DFT results

HfWCN (R3m), at p = 5 GPa
functional: r2SCAN meta-GGA
N(E) within ~0.2 eV of E_F: 0.292 states/eV per atom
average band velocity magnitude at E_F: 6.811 10⁵ m/s

TaSnS2Se2 (P-6m2)
functional: PET-OMat-S (machine-learned potential)
remark: doubtful: it includes the strain energy of another functional's geometry
E_f: -0.4 eV/atom

FeTaSe4, sheet, +3.6% uniaxial strain along a shortest lattice vector
functional: DFT (PBE)
cell length a: 3.547 Å
b: 5.609 Å
nearest-neighbor distance averaged over all atoms: 2.459 Å
separation of the outermost nuclei along the surface normal: 3.327 Å
minimum first-shell distance around Fe: 2.423 Å
first-shell Fe bond distance (max.): 2.467 Å

PbSiO3 (lead(II) metasilicate) (R32)
functional: DFT (PBE)
directionally averaged hole effective mass (harmonic mean): 0.517 m_e